Computed values

With DD-PBE0 on HSE06 geometries, we obtain for Mg on Ga's site next to interstitial H in zinc-blende GaAs [F-43m] (charge -1, spin 1/2, about Cs symmetry, nucleus: As with 4 Ga at 2.44 to 2.46 Å, 5.73 Å from the atom with the most spin) (remark: this charge is never the stable one; not fully relaxed; the isotropic part lacks core polarization) a Fermi contact hyperfine constant of ⁷⁵As of 209 MHz and an axial component T of the As-75 hyperfine tensor (A∥ = a_iso + 2T) of 15.3 MHz.